Simulation summary

NbVO4 (C2/c) / r2SCAN+U / bulk modulus: 182 GPa
monoclinic Al3 As1 Se3 (Cm) / r2SCAN+rVV10 / mean electron effective mass: 0.38 electron masses
monoclinic Ac1 Cs1 Ge1 S4 (P21/m) / r2SCAN+rVV10 / computed band gap: 2.9 eV
V3Cr3B4 (Amm2) / r2SCAN / states at the Fermi level per eV per atom of its element (V 3d): 0.68 / states at the Fermi level per eV per atom of its element (Cr 3d): 0.61 / states at the Fermi level per eV per atom of its element (B 2p): 0.051
monoclinic As1 Bi2 La4 P1 (P2/m) / r2SCAN+rVV10 / sunlight absorbed by an opaque piece: 63 % / daylight through a 10 nm film: 45 % / width of hyperbolic range: 0.00 eV / mean interband ε2 from 800 to 2500 nm: 11
tetragonal Al1 Co2 Fe2 Ga1 Ni2 (P-4m2) / r2SCAN / formation energy: -0.3 eV per atom
monoclinic N3 Sc2 Ti2 (C2/m) / r2SCAN / bulk modulus: 190 GPa
monoclinic Ba3 Bi4 Mg2 (C2/m) / r2SCAN+rVV10 / electrons per atom (filled shells, Ba 5p): 6.0 / band centre from the Fermi level (filled shells, Ba 5p): -13.80 eV / electrons per atom (filled shells, Bi 6s): 1.8 / band centre from the Fermi level (filled shells, Bi 6s): -10.26 eV / electrons per atom (filled shells, Bi 6p): 4.6 / band centre from the Fermi level (filled shells, Bi 6p): -1.71 eV